Formula & Symmetry & System & Theory & Remark & Result \\
\hline
Ga$_2$O$_3$ & Pbcn & - & PBEsol & - & distance from Ga to its farthest first-shell neighbor 2.134 Å \\
LiGaAsCl & I212121 & - & PBE & doubtful & distance from Ga to its farthest first-shell neighbor 2.665 Å \\
Hf2GaAl & Cmmm & +2% biaxial strain in the (010) plane & PBE & - & distance from Ga to its farthest first-shell neighbor 3.074 Å; lattice strain Δd/d$_0$ of the (010) planes -2.067 % \\
TaGa & Cmmm & +3% [010] uniaxial strain & PBE & - & distance from Ga to its farthest first-shell neighbor 3.114 Å; ⟨ε$_⊥$⟩ -0.795 % \\
monoclinic AlGaO$_3$ & - & -1.5% [010] uniaxial strain & PBE & - & distance from Ga to its farthest first-shell neighbor 2.082 Å; ⟨ε$_⊥$⟩ 0.416 % \\
In2AlGaO6 & Cm & -1.6% biaxial strain in the (001) plane & PBEsol & - & distance from Ga to its farthest first-shell neighbor 1.936 Å; lattice strain Δd/d$_0$ of the (001) planes 0.713 % \\
Al$_3$Ga$_3$P$_4$As$_2$ & Pmm2 & +2% [010] uniaxial strain & PBE & - & distance from Ga to its farthest first-shell neighbor 2.464 Å; ⟨ε$_⊥$⟩ -0.467 % \\
InGa2Al3As6 & Cm & -0.5% biaxial strain in the (001) plane & PBEsol & - & distance from Ga to its farthest first-shell neighbor 2.488 Å; lattice strain Δd/d$_0$ of the (001) planes 0.277 % \\
Ga$_2$InScN$_4$ & Pm & +4.5% [100] uniaxial strain & PBE & - & distance from Ga to its farthest first-shell neighbor 2.059 Å; ⟨ε$_⊥$⟩ -1.045 % \\
ordered In$_{0.5}$Ga$_{0.5}$Se & I222 & - & r2SCAN & - & distance from Ga to its farthest first-shell neighbor 3.477 Å \\
GaIn$_3$TeSe$_3$ & Pm & -0.75% (001) biaxial strain & r²SCAN+D3(BJ) & - & distance from Ga to its farthest first-shell neighbor 2.629 Å; lattice strain Δd/d$_0$ of the (001) planes 0.546 % \\
ordered Ga$_{1.5}$Al$_{0.5}$O$_3$ & Cm & -1% [001] uniaxial strain & PBEsol & - & distance from Ga to its farthest first-shell neighbor 2.065 Å; ⟨ε$_⊥$⟩ 0.331 % \\